DFT results

formula, case, theory, VBM depth below vacuum [eV]
PtSSe, "sheet, -3% biaxial strain in its plane", LDA, 5.95